Cu2HgTiSSe3 (Cm) | PET-MAD-S 1.6 (machine-learned potential) | energy of formation -0.61 eV per atom
BaLaCoS4 (I4mm) | HSE06 | energy of formation -1.59 eV per atom
SeTe₂ (P1), +1% biaxial strain parallel to (001) | r²SCAN+D3(BJ) (remark: without LO-TO splitting) | top optical phonon 177 cm⁻¹
ordered Hg₀.₂₅Zn₀.₇₅Se (R3m) | CAM-B3LYP | calculated smallest direct gap 3.549 eV